Simulation summary

PBEsol run on CaMnNiP2 in I-4m2, tetragonal finished: density of states within about 0.4 eV of the Fermi level = 0.648 states/eV per atom
r2SCAN run on Ti3Ir2CuGaAl2 in Amm2, orthorhombic, neutral Ga-on-Al antisite, 27-atom cell finished: density of states within about 0.4 eV of the Fermi level = 0.473 states/eV per atom
TPSS run on IrRhNiAl3 in P3m1, trigonal finished: density of states within about 0.4 eV of the Fermi level = 0.498 states/eV per atom
LDA run on FeSn2 in Fmmm, orthorhombic, Si-for-Sn substitution (site 2 of 2), 1 in 24 finished: density of states within about 0.4 eV of the Fermi level = 0.534 states/eV per atom, net spin moment of the cell = 0.000 μB, largest spin moment on one atom = 1.915 μB